Calculated properties

Task: estimate the r2SCAN+rVV10 result for isolated Pd atom on free-standing monolayer 1H-MoS2 containing a tilt grain boundary of misorientation angle 21.8° made of 5- and 7-membered rings with S-S homoelemental bonds (at the preferred binding site).
Answer: out-of-plane distance from the center plane of the sheet 0.00 angstrom, atoms-in-molecules (AIM) charge on Pd 0.07 e, Hirshfeld-partitioned spin magnetization on Pd 0.00 μ_B, total spin magnetic moment 0 μ_B, nearest-neighbor Pd–S distance 2.28 angstrom and nearest-neighbor Pd–Mo distance 2.69 angstrom

Q: What does PBEsol on rescaled r2SCAN geometries give for a free-standing (100) nanofilm (thickness 0.72 nm) of copper (space group Fm-3m) (thickness: 4 atomic layers, top-side adsorbate: ordered H at 7.8 atoms/nm², temperature: 300 K, transport direction: [011]) (remark: not checked against measurements)?
A: The conductance per unit width in the ballistic limit is 6.27 G₀/nm, the ballistic Landauer conductance per cross-sectional area G/A is 0.681 ×10¹⁵ S/m², the per-area ballistic conductance ratio (G/A)/(G/A)_bulk is 0.576, the σ/σ_bulk in the constant relaxation time approximation with τ = τ_bulk is 0.391 and the ballistic conductance ratio G/G_clean (same crystallographic direction) is 0.552.

Task: estimate the HSE06 ΔSCF on r2SCAN+rVV10 geometries result for a C atom (in C12H33HfN4; bonded to 3 H and C; C-C 1.53 Å; one of 3 alike) of reacted Hf(NEtMe)4 (turned into C12H33HfN4 (with H from the slab, on O)) on amorphous SiO2 bearing 4.1 OH groups per square nanometer (coverage 0.69 × 10¹⁴ cm⁻²) (remark: its lab check passed, but had no case like this; one small patch, and a learned potential made the glass; the surface is metastable, as it has a lower form; other products may be lower).
Answer: EB(C 1s) (adsorbate-free surface E_vac = 0, calibrated to one experimental line) 289.54 eV

Task: estimate the B3LYP-D4/C-PCM result for the fourth transition state in the aqueous cleavage of the Si-N bond of Si(NH2)F2-NHSiH3 (a cluster model of silicon nitride) by F⁻ (3 further explicit waters, etchant at 1 mol/L, associative path; at this point: Si-F forms).
Answer: r(Si–N_leaving) 1.747 angstrom, imaginary frequency (absolute value) 151 cm-1, incipient Si–F bond length 2.426 angstrom and attack angle relative to the bond to the leaving group 170 deg

Q: What does LAK ΔSCF on r2SCAN geometries give for an N atom (bonded to 1 Si at 1.71 Å and 5 Ti at 2.19 to 2.68 Å; 0.5 Å outside the electrode's outer plane) in a stack of TiN(001)/a-SiO2/TiN(001) stack with 1.7 extra O atoms per nm² (remark: atoms' shifts narrowly missed their lab check; one small model of the interface)?
A: The N 1s core-level binding energy referenced to EF and calibrated against one experimental peak is 397.33 eV and the N 1s core-level shift relative to the mean binding energy inside the electrode is 0.16 eV.

Q: What does r2SCAN+rVV10 give for atomic O adsorbed on amorphous Si2N2O with 1.7 NH2, 3.4 OH and 3.4 NH per nm² (coverage of 0.85 × 10¹⁴ cm⁻²) (remark: one small patch, and a learned potential made the glass; the surface is metastable, as it has a lower form; a bond of the surface opens)?
A: The Q_Bader(adsorbate), net is -1.03 e, the vacuum level shift ΔE_vac due to adsorption is 0.08 eV and the adsorbate spin magnetic moment from Hirshfeld partitioning (absolute value) is 0.00 μ_B.

Q: What does scalar-relativistic r2SCAN give for an isolated system of one neutral arsenic atom and one neutral lanthanum atom (lowest of the calculated electronic states)?
A: The energy separation of the two lowest-lying electronic configurations found at an internuclear distance of 2 Å is 0.46 eV and the energy separation of the two lowest-lying electronic configurations found at an internuclear distance of 2.2 Å is 0.63 eV.

Q: What does r2SCAN+rVV10 give for Ni_2 on TiN(111) with the next N plane completely substituted by NH groups (lowest-energy non-flat-lying structure) (remark: an idealized termination)?
A: The d_min(Ni-Ni) in the cluster is 2.15 angstrom, the shortest bond length to surface N is 1.98 angstrom, the Σq_Bader over the cluster atoms is 0.19 e, the net Hirshfeld spin moment of the cluster is 2.1 μ_B and the metal–support adhesion energy of the whole cluster, with the free cluster held in its adsorbed shape (positive if bound) is 2.91 eV.

Task: estimate the optB88-vdW//rev-vdW-DF2 result for Al(CH3)ClI adsorbed at the Al-terminated γ-TiAl(110) surface (remark: the same calculation in rev-vdW-DF2 missed its lab check on binding energies; some starts fell apart, so it may be short-lived).
Answer: harmonic-oscillator adsorption free energy at 10 Pa, 200 °C -0.45 eV, harmonic-oscillator adsorption free energy at 10 Pa, 300 °C -0.17 eV and harmonic-oscillator adsorption free energy at 10 Pa, 400 °C 0.10 eV

Q: What does r2SCAN+rVV10 give for one Ir atom on suspended single-layer 1H-MoTe2 with one O substituting for Te on the upper side (at the first-order saddle point of the penetration path)?
A: The structural deformation energy of the sheet is 1.96 eV.

Task: estimate the r2SCAN+rVV10//rev-vdW-DF2 result for the reaction SiHCl* → SiH* + Cl* on Si-terminated NbSi2(10-12) (remark: not checked against measurements).
Answer: ΔEr (each adsorbed species calculated separately) -0.61 eV

Task: estimate the HSE result for an N dangling bond (backed by two Al and one Ga) near the interface of Si3N4 on the polar faces of Al0.25Ga0.75N (0.8 Å into the Al0.25Ga0.75N from interface 2, the N face, (000-1), of Al0.25Ga0.75N against Si3N4, total charge 0, reaction: N• + H2 → N-H + H) (remark: one path at one site in one model; the released atom ends up bonded, not free; the start is hardly a minimum; not checked against measurements).
Answer: ΔEIS vs. DB⁰ + H2(g) 0.40 eV

Q: What does r²SCAN give for Hf on Co's site in fluorite-type CoSi2 (space group Fm-3m) (remark: not checked against measurements)?
A: The lowest eigenvalue of the elastic dipole tensor (positive for lattice expansion) is 6.8 eV, the intermediate principal elastic dipole component (sign convention: positive = expansive) is 26.9 eV and the elastic dipole tensor, max. principal value (> 0 for expansion) is 26.9 eV.

Q: What does harmonic transition-state theory on rev-vdW-DF2 give for CH3NH2* dissociation to CH2NH2* + H* at the (321) surface of molybdenum (remark: this method missed its lab check on barriers)?
A: The base-10 logarithm of the forward reaction rate constant in s⁻¹ at 200 °C is 7.0, the base-10 logarithm of the forward reaction rate constant in s⁻¹ at 300 °C is 7.8, the base-10 logarithm of the forward reaction rate constant in s⁻¹ at 400 °C is 8.4, the lg(k_rev/s⁻¹) at 300 °C, site-normalised, unit coverages is 1.1 and the base-10 logarithm of the reactive sticking coefficient at 300 °C is 0.0.

Task: estimate the LC-ωPBE-D3(BJ)/SMD//B3LYP-D4 result for the HF-assisted hydrolysis of the Si–Cl bond in SiCl2(OH)-Cl in aqueous solution (3 additional explicit water molecules, 1 M etchant, associative mechanism) (remark: this method missed its lab check; the change with temperature is unreliable).
Answer: base-10 logarithm of the per-bond Eyring rate in s⁻¹ at 80 °C and an etchant concentration of 1 mol L⁻¹ 3.5

Task: estimate the LAK + Boltzmann transport with a constant relaxation time result for Zr5Sn3C (space group P63/mcm) (structure optimized with r2SCAN) (remark: the same calculation in r2SCAN missed its lab check on Hall coefficients for a constant mean free path; so anisotropic that a polycrystal's value can lie far from the mean).
Answer: weak-field ordinary Hall coefficient at 295 K with the magnetic field along the a axis -5.70 ×10⁻¹⁰ m³/C, ordinary part of the weak-field Hall coefficient at 295 K for H//c (RH < 0 if electron-like) -9.96 ×10⁻¹⁰ m³/C and ordinary Hall coefficient R0 in the weak-field limit at 295 K, averaged over directions (negative for electron-like carriers) -7.12 ×10⁻¹⁰ m³/C

Q: What does GGA-PBEsol give for the band of the bend of OH bonded to two Al (the lower in wavenumber of 2 such; 2 modes per cell) at the reacting site before the step O-H* + Hf(OMe)4 → O-Hf(OMe)3* + MeOH on hydroxyl-terminated α-Al2O3(0001) (15.3 μ-OH/nm²) (1.4 nm² per periodic cell) (remark: not checked against measurements; less sure, as it couples to atoms that were held)?
A: The infrared intensity per cell for polarization perpendicular to the surface is 5.7 km/mol.

Q: What does r2SCAN-D4//ωB97X-D3(BJ) give for the gas-phase dissociative ionization e⁻ + SnH3(SMe) → SnH2(SMe)⁺ + H + 2 e⁻ (remark: not checked against measurements)?
A: The thermochemical reaction threshold ΔE(0 K) is 10.03 eV.

Task: estimate the HSE result for V_O defect in amorphous InGaZnO4 generated with a cooling rate of 270 K/ps (averaged across samples) (remark: a learned potential made the glass; not checked against measurements; the RPA puts such levels lower in energy).
Answer: CTL (+2/0) depth from the CBM, most stable site at each charge -0.12 eV

Q: What does HSE give for the (H_i–P_Si) defect complex in β-trisilicon tetranitride (charge -1, spin 1/2, about C1 symmetry, nucleus: N with 2 Si at 1.65 to 1.66 Å, 2.51 Å from the atom with the most spin) (remark: this charge is never the stable one)?
A: The nitrogen-14 hyperfine interaction tensor eigenvalue closest to zero is 25.2 MHz, the ¹⁴N A-tensor eigenvalue of intermediate magnitude is 25.3 MHz, the largest-magnitude principal component of the nitrogen-14 hyperfine interaction is 38.3 MHz and the part of the ¹⁴N hyperfine constant a_iso due to core-electron spin polarization is -3.77 MHz.

Task: estimate the HSE result for orthorhombic Pca2_1 ZrO2:Sc (6.25% of cation sites) with compensating vacancies on 1.56% and additional uncompensated vacancies on 1.56% of the O sites (no applied stress, one SQS realization with cell contents Zr30Sc2O62) (remark: not checked against measurements).
Answer: average clamped static dielectric constant 24.9, tr(ε∞)/3 4.80, ε11^S (static, a = long axis) 20.8, ε22(0), electronic plus ionic, at fixed strain 26.0 and εcc(0) at fixed strain, c being the polar axis 27.9

Q: What does B2GP-PLYP-D3(BJ)//ωB97X-D3(BJ) give for the gas-phase DEA channel TeH(NCO) + e⁻ → TeH⁻ + NCO (remark: not checked against measurements)?
A: The thermochemical reaction threshold ΔE(0 K) is 0.56 eV.

Task: estimate the HSE06 on r2SCAN geometries result for an In atom (bonded to 5 O; to 6 O without the defect; 2.64 Å from the defect) at an O vacancy (charge 0; the missing O was bonded to 3 In; nearest metals In at 1.5 Å, In at 1.9 Å, In at 2.6 Å, In at 3.0 Å and In at 3.5 Å) in amorphous In-Ga-Zn-O (In:Ga:Zn = 10:1:1) (remark: such values missed their lab check, which had only other elements; a learned potential made the glass).
Answer: ¹¹⁵In C_Q 265 MHz

Task: estimate the ωB97X-D3(BJ) result for the product complex of the gas-phase ligand exchange AlH(CH3)2 + Al(C2H5)3 → Al(C2H5)(CH3)2 + AlH(C2H5)2 (singlet).
Answer: Al–H distance (bond formed in the reaction) 1.73 angstrom and Mayer bond order of the new Al–H bond made by the reaction 0.47